DFT results

- hydroxyl-covered (0001) face of alpha-Al2O3 bearing 15.3 bridged OH groups per square nanometre, N atom (in a molecule with no bond to the surface; bonded to 2 H and C; accepting an H bond from O) of intact adsorbed (3-aminopropyl)triethoxysilane, adsorbed at a surface density of 0.73 × 10¹⁴ per cm²: r²SCAN+rVV10 minimum N–H bond length 1.01 angstrom, longest N–H bond 1.02 angstrom, d_N-C 1.46 angstrom, H-to-acceptor distance in the hydrogen bond received from oxygen 1.82 angstrom, height along the surface normal, measured from the adsorbate-free slab's topmost heavy atom 2.5 angstrom
- reaction NH3* → NH2* + H* on Ru/Si-terminated CsCl-type RuSi(110) precovered with 6.2 N per nm², in-plane cell area 0.97 nm²: harmonic transition-state theory on RPBE//rev-vdW-DF2 (remark: the surface itself rearranges; an adsorbed state may be short-lived) 300 °C reverse rate constant per site at unit coverages, log10(k/s⁻¹) 7.5
- In0.5Ga0.5As(110) (clean surface), etch step Cl2(g) → Cl (on 1 As) + Cl (on 1 Ga) (Cl2 breaking its Cl-Cl bond), simulation cell of 1.46 nm²: r²SCAN+rVV10 (remark: the alloy is an ordered stand-in; charges from the smooth valence density) QTAIM charge of the reacting In atom in the transition state 0.72 e, QTAIM charge of the reacting Ga atom in the transition state 0.80 e
- zinc-blende SiGe (F-43m), Cu on Si's site, an ordered alloy, net spin 1 μB at charge -2 and 0 μB at charge -3: DD-r²SCAN (remark: from an extrapolated curve; such barriers missed their lab check, and real ones can be far lower) hole capture barrier E_b (classical, CCD, initial charge state q = -3) 2.18 eV